{"formula": "polar o-Hf0.5Zr0.5O2 with 12.5% of the cations replaced by Sc and 3.12% of the O sites left vacant as compensation", "case": "(001) film, -2% biaxial strain, Hf14Zr14Sc4O62 SQS cell, homogeneous polarization switching with polar and spacer layers interchanged", "xc": "r2SCAN+rVV10", "remark": "the polar phase is strongly distorted", "volume per cation site (TS) [Å³]": 32.50, "theoretical bandgap energy (at the transition state) [eV]": 4.16}
{"formula": "O vacancy with added SH near the interface of amorphous Al2O3 on amorphous InGaZnO4", "case": "0.6 Å into the a-Al2O3 from interface 1", "xc": "HISS", "remark": "one site in one model; the passivant doesn't stay bonded at the defect; the defect moves or rebonds away from this site; includes a wider rearrangement of the stack; its depth differs with its charge; the same calculation in HSE06 missed its lab check", "Et − Ev (+5/+3), a-InGaZnO4 [eV]": 1.67}
{"formula": "Cr located at the Σ7 (321)[-111] symmetrical tilt grain boundary in body-centred cubic Mo", "case": "solute swapped for a Mo atom 3.6 Å from the plane of the boundary, one per 0.93 nm² of boundary area", "xc": "DFT (r2SCAN)", "remark": "this method missed its lab check", "energy of the segregated solute minus that of the solute on a substitutional site in bulk Mo [eV]": 0.04}
{"formula": "In on W's site in amorphous W39Si23N38", "case": "mean over sites", "xc": "RPBE on r2SCAN geometries", "remark": "not checked against measurements; a learned potential made the glass; some hops differ from the host atom's; only 1 site gave a value; sites were chosen for an easy hop of the host's atom", "relative activation energy for vacancy hopping vs W (barrier difference less binding) [eV]": -0.72}
{"formula": "reaction Ti(N(CH3)2)2Cl2* → Ti(CH3NCH2)(N(CH3)2)Cl2* + H* on Al-terminated Al3Ti(110) precovered with 8.6 Cl per nm²", "case": "1.4 nm² surface supercell", "xc": "harmonic transition-state theory on rev-vdW-DF2", "remark": "this method missed its lab check on clean surfaces' barriers; the surface itself rearranges; may include a further rebuilding of the surface; the layer is metastable; may be too fast, as any rise to the separated fragments isn't counted", "200 °C forward rate constant, log10(k/s⁻¹)": -0.8, "300 °C forward rate constant, log10(k/s⁻¹)": 1.5, "400 °C forward rate constant, log10(k/s⁻¹)": 3.1, "log10 of the reactive sticking coefficient at 300 °C, neglecting site blocking by the layer": -11.4}
{"formula": "fully H-terminated diamond (111), i.e. one H atop each top-layer C", "case": "ordered monolayer of the alkene C20H40 (C-H* + R-CH=CH2 → C-CH2CH2R*, R = octadecyl), coverage 4.56 molecules nm⁻², 1 per surface cell", "xc": "rev-vdW-DF2", "total number of gauche linkages in the tails [per cell]": 0, "average number of bonds to the surface [per molecule]": 1, "bond length from the molecule's C to the surface's C [Å]": 1.59}
{"formula": "amorphous Al2O3 surface at a coverage of 7.2 OH per nm²", "case": "N atom (in C16H41N4Ta; bonded to 2 C and Ta) of reacted Ta(NtBu)(NEt2)3 (turned into C16H41N4Ta (with H2 from the slab, on O)), surface coverage 0.45 nm⁻²", "xc": "r2SCAN ΔSCF on r2SCAN+rVV10 geometries", "remark": "not checked against measurements; one small patch, and a learned potential made the glass; the surface is metastable, as it has a lower form; other products may be lower", "shift in N 1s binding energy relative to N bonded to 2 C and Ta in gaseous TBTDET [eV]": 0.74, "initial-state part of the N 1s shift (relative to N bonded to 2 C and Ta in gaseous Ta(NtBu)(NEt2)3) [eV]": 1.39, "final-state (screening) part of the N 1s shift (relative to N bonded to 2 C and Ta in gaseous Ta(NtBu)(NEt2)3) [eV]": -0.65}
{"formula": "decomposition of adsorbed SiClI to adsorbed SiCl and adsorbed I on silicon-terminated HfSi(210) (indexed with b < c < a)", "xc": "optB88-vdW//rev-vdW-DF2", "remark": "the same calculation in rev-vdW-DF2 missed its lab check", "intrinsic activation energy of the surface step, from the adsorbed reactant [eV]": 0.09}
{"formula": "transition state for H penetration into the Ti(0001) surface", "case": "H areal density 1.9 nm⁻², path endpoints: lowest-energy subsurface sites ≤ 2.15 Å and 2.15–4.3 Å deep", "xc": "rev-vdW-DF2", "remark": "magnetic, but relaxed without spin", "H vib. freq. (fixed host, lower of 2 modes ⊥ to path) [cm^-1]": 1122, "higher of the two H vibrational frequencies perpendicular to the path (host atoms fixed) [cm^-1]": 1604}
{"formula": "CH3C(CH2)NCH2 on the Ni/Si-terminated NiSi(010) surface (b < a < c setting)", "xc": "optB88-vdW//rev-vdW-DF2", "remark": "the same calculation in rev-vdW-DF2 missed its lab check on binding energies", "Gibbs free energy change on adsorption (harmonic) at 200 °C and 10 Pa [eV]": -1.92, "Gibbs free energy change on adsorption (harmonic) at 300 °C and 10 Pa [eV]": -1.62, "Gibbs free energy change on adsorption (harmonic) at 400 °C and 10 Pa [eV]": -1.31}
{"formula": "Zr(NMe2)4 adsorbed on Si(100)-(2×1), with one NH2 and one H on each dimer, and every NH2 on the same side of the row", "case": "coverage 0.85 per nm², intact", "xc": "r2SCAN+rVV10", "remark": "not checked against measurements", "energy of adsorption, negative when adsorption is favorable [eV]": -0.96}
{"formula": "reaction NiCp2(g) → Ni(s) + 15/2 C(s) + 5/2 CH4(g)", "xc": "rev-vdW-DF2", "remark": "this method missed its lab check, putting depositions too far uphill", "ΔEel for the reaction [eV]": -5.53, "thermodynamic driving force as ΔG of reaction at 200 °C, each gas at 1 bar [eV]": -6.18, "thermodynamic driving force as ΔG of reaction at 300 °C, each gas at 1 bar [eV]": -6.31, "thermodynamic driving force as ΔG of reaction at 400 °C, each gas at 1 bar [eV]": -6.42}
{"formula": "HfZrO4", "sg": "Pc", "case": "Al on Hf's site next to Si on Hf's site, polar orthorhombic phase, Hf and Zr in alternate (001) planes, charge 0, spin 1/2, about C1 symmetry, nucleus: Zr with 7 O at 2.05 to 2.32 Å, 3.44 Å from the atom with the most spin", "xc": "hybrid DFT (HSE06)", "remark": "a lower, rearranged state exists", "⁹¹Zr quadrupole coupling constant CQ [MHz]": -22.7, "asymmetry parameter η": 0.87, "atomic spin population (Voronoi partitioning) [electrons]": -0.001, "l = 0 projected spin population in the atom's PAW sphere [electrons]": -0.001, "d-projected spin magnetization within the atom's PAW sphere [electrons]": -0.001}
{"formula": "water attack on the SiF2-NH Si-N bond of the cyclic silicon nitride cluster SiF2NH(SiH2NH) in aqueous solution", "case": "associative pathway in pure water, 3 extra explicit H2O", "xc": "ωB97M-V/SMD//B3LYP-D4", "remark": "this method missed its lab check", "ΔE_elec of the product complex vs. separated reactants [kJ/mol]": -183.0}
{"formula": "cubic NbC", "sg": "Fm-3m", "case": "Cd diffusing by the vacancy mechanism, substituting for Nb, as a complex with a vacant Nb site", "xc": "DFT (r2SCAN)", "remark": "this method missed its lab check; an upper bound", "Ea for diffusion at constant cv [eV]": 3.65}
{"formula": "bare Ta(110) slab", "case": "O atom (in OH; bonded to H, and to 3 Ta of the surface; one of 2 alike) of reacted H2O2 (split into 2 × OH (on Ta)), surface coverage 0.81 nm⁻²", "xc": "r2SCAN ΔSCF on r2SCAN+rVV10 geometries", "remark": "not checked against measurements; other products may be lower", "O 1s CLS (ref. O bonded to H and O in gaseous H2O2, work function of the adsorbate-free surface added) [eV]": -3.17, "initial-state part of the O 1s shift (relative to O bonded to H and O in gaseous H2O2, after adding the adsorbate-free surface's work function) [eV]": 0.96, "final-state (screening) part of the O 1s shift (relative to O bonded to H and O in gaseous H2O2, after adding the adsorbate-free surface's work function) [eV]": -4.13}
{"formula": "Ta72C18N10 in amorphous form", "case": "generated by melt quenching", "xc": "DFT (PBEsol)", "remark": "a learned potential made the glass", "total DOS per atom at the Fermi energy [states/(eV atom)]": 0.53}
{"formula": "bare ruthenium (0001) substrate", "case": "band of the symmetric C-H stretch of CH3 bonded to O (one mode per cell) at the reacting site before the step OMe* + H* → MeOH (earlier: MeOH dissociates at a bond to H), 1.0 nm² supercell", "xc": "DFT (PBEsol)", "remark": "not checked against measurements", "IR intensity per cell from the dynamic dipole normal to the surface [km/mol]": 18}
{"formula": "clean (10-10) surface of GaN", "case": "Cl atom (bonded to Cl) of intact adsorbed Cl2, surface coverage 1.01 nm⁻²", "xc": "r2SCAN ΔSCF on r2SCAN+rVV10 geometries", "remark": "not checked against measurements; at best metastable, as a reacted form is lower; less sure, as electrons probably drifted into a level that the hole pulls down", "BE(Cl 2p3/2) − BE(Cl 2p3/2, Cl bonded to Cl in Cl2 gas) [eV]": -5.46, "final-state contribution ΔE_final to the Cl 2p3/2 BE shift from Cl bonded to a neighboring Cl in gaseous Cl2 [eV]": -3.24}
{"formula": "zircon (ZrSiO4)", "case": "(La_Zr + La_Zr) complex, charge +2, spin 2, about C2 symmetry, nucleus: O with 1 Si at 1.65 Å and 2 Zr at 2.20 to 2.30 Å, 2.3 Å from the atom with the most spin, mean of 2 alike", "xc": "hybrid DFT (HSE06)", "remark": "the defect's images may have set the spin's place", "smallest-magnitude principal value of the ¹⁷O hyperfine tensor [MHz]": 0.31, "¹⁷O HFC principal value Aii (second largest in magnitude) [MHz]": 0.58, "¹⁷O principal hyperfine coupling constant (largest in magnitude) [MHz]": -35.1, "A_iso^core(¹⁷O) [MHz]": 10.1}
{"formula": "4H-SiC", "sg": "P63mc", "case": "vacancy of Si next to interstitial O, on the quasi-cubic site of Si, net spin 1 μB at charge -1 and 0 μB at charge -2, in a metastable form at charge -1", "xc": "hybrid DFT (HSE06)", "remark": "the same atoms are lower as another defect", "double acceptor level (2-/-) above Ev [eV]": 2.59, "double acceptor level (2-/-) below Ec [eV]": 0.55}
{"formula": "the reaction SiH3N(CH3)2* → SiH2N(CH3)2* + H* on Ru/Si-terminated CsCl-type RuSi(110) precovered with 14.4 Si per nm²", "case": "0.97 nm² cell", "xc": "RPBE//rev-vdW-DF2", "remark": "the surface itself rearranges; the reactant is unbound in this method, so this means little", "intrinsic activation energy of the surface step, from the adsorbed reactant [eV]": 0.73}
{"formula": "periodic anatase TiO2/SnO2 (100) heterostructure", "case": "3 and 1 cation planes in turn, stress-free, space group Pmma, the ideal anatase cell's axes", "xc": "DFT-LDA", "remark": "not checked against measurements", "lattice parameter a [Å]": 3.759, "lattice parameter b [Å]": 3.820, "length of lattice vector c [Å]": 9.759, "formula-unit volume [Å³]": 35.03}
{"formula": "β-Si3N4(0001) surface with 6.0 NH2/nm² and 6.0 NH/nm²", "case": "reaction N-H* + Ge(OEt)4 → N-Ge(OEt)3* + EtOH (first ligand exchange), 1.50 nm² surface cell", "xc": "HSE06-D3(BJ)//r2SCAN+rVV10", "E_LUMO of the reacted slab vs. vacuum (any gas-phase product removed) [eV]": -0.71}